[r²SCAN+rVV10] YSb(100) (Fm3̄m) on TeO₃(123̄2) (R3̄c): minimum distance across the interface d_min = 2.05 Å, interfacial dipole = -2.64 eV
[r²SCAN+rVV10] P42/mnm MoO2(100) on P4/ncc Sr3SiO5(110): minimum distance across the interface d_min = 1.72 Å, interfacial dipole = 3.85 eV
[r²SCAN+rVV10] PdAs₂(110) (Pa3̄) on CaCrO₄(101) (I4₁/amd): minimum distance across the interface d_min = 2.34 Å, interfacial dipole = 1.05 eV
[r²SCAN+rVV10] Ni₃S₂(101̄1) (R32) on B₄C(010) (Cm): minimum distance across the interface d_min = 1.86 Å
[r²SCAN+rVV10] HoMg(100) (Pm3̄m) on AlGaAs₂(001) (P4̄m2) [zincblende (100)]: minimum distance across the interface d_min = 2.58 Å, interfacial dipole = -1.17 eV
[r²SCAN+rVV10] Ta₃B₂(111) (P4/mbm) on HgCdO₂(111̄) (C2/m): minimum distance across the interface d_min = 1.82 Å, interfacial dipole = 0.18 eV
[r²SCAN+rVV10] Hf₂S(101̄0) (P6₃/mmc) on SrGa₂Te₄(010) (Cccm): minimum distance across the interface d_min = 2.84 Å, interfacial dipole = 1.00 eV
[r²SCAN+rVV10] ZrSi(001) (Cmcm) on BaGeF₆(011̄2) (R3̄m): minimum distance across the interface d_min = 2.22 Å, interfacial dipole = 0.29 eV
[r²SCAN+rVV10] FeNi₃(100) (Pm3̄m) on InNbO₄(010) (P2/c): minimum distance across the interface d_min = 1.94 Å, interfacial dipole = 0.56 eV
[r²SCAN+rVV10] Nb₃Te(110) (Pm3̄n) on PtO₂(010) (Pnnm): minimum distance across the interface d_min = 1.89 Å, interfacial dipole = -3.58 eV
[r²SCAN+rVV10] P63/mmc AuSn(0001) on Pnma Sb2S3(100): minimum distance across the interface d_min = 2.39 Å, interfacial dipole = -0.25 eV
[r²SCAN+rVV10] Bi(011̄2) (R3̄m) on MnF₂(100) (P4₂/mnm): minimum distance across the interface d_min = 2.84 Å, interfacial dipole = -0.35 eV
[r²SCAN+rVV10] Co(0001) (P6₃/mmc) on LiCoO₂(0001) (R3̄m): minimum distance across the interface d_min = 2.60 Å, interfacial dipole = 2.88 eV
[r²SCAN+rVV10] MgAg(100) (Pm3̄m) on ScAlCO(011̄2) (R3̄m): minimum distance across the interface d_min = 2.12 Å, interfacial dipole = 0.74 eV
[r²SCAN+rVV10] Ru(101̄0) (P6₃/mmc) on PbF₄(001) (I4/mmm): minimum distance across the interface d_min = 1.92 Å, interfacial dipole = -3.57 eV
[r²SCAN+rVV10] Fm-3m Rh(111) on P63/mmc SrIn2P2(0001): minimum distance across the interface d_min = 2.55 Å, interfacial dipole = 0.45 eV